First-principles data

Crystal	System	Theory	Remark	Occupied KS level of H measured from the conduction-band minimum, q = -1 [eV]
interstitial H in amorphous In-Ga-O with an In/Ga atomic ratio of 1/5	site average	DFT (r2SCAN)	a learned potential made the glass; probably too shallow; leaves out levels buried in the valence band, so may be too shallow	-1.74
interstitial H in amorphous In-Zn-O with an In/Zn atomic ratio of 1/3	averaged over 12 sites, each with 2 Zn neighbours	hybrid DFT (HSE06)	a learned potential made the glass; probably too shallow; leaves out levels buried in the valence band; some of its traps are shallow in r2SCAN, and may ionise in a larger cell	-1.54
H interstitial in amorphous In-Ga-Zn-O (In:Ga:Zn = 2:1:3)	site average	HSE06 (relaxed in HSE06)	a learned potential made the glass; probably too shallow; leaves out levels buried in the valence band, so may be too shallow	-1.80
H interstitial in amorphous In-Ga-Zn-O (In:Ga:Zn = 4:2:3)	site average	HSE06 (relaxed in HSE06)	a learned potential made the glass; probably too shallow; leaves out levels buried in the valence band, so may be too shallow	-1.85
interstitial H in amorphous In-Ga-Zn oxide (In:Ga:Zn = 3:2:1)	mean over 3 sites with 1 In around the site	hybrid DFT (HSE06)	a learned potential made the glass; probably too shallow; leaves out levels buried in the valence band	-1.85
H interstitial in amorphous In-Ga-Zn-O (In:Ga:Zn = 1:3:6)	site average	DD-PBE0	a learned potential made the glass; leaves out levels buried in the valence band, so may be too shallow	-3.20